| Crystal | Space group | Theory | E$_{form}$ [eV atom⁻¹] |
|---|---|---|---|
| NaRh$_{2}$B$_{2}$ | Fddd, no. 70 | r2SCAN | -0.35 |
| PdPt$_{2}$S$_{6}$ | P-1, no. 2 | HSE06+D3 | -0.37 |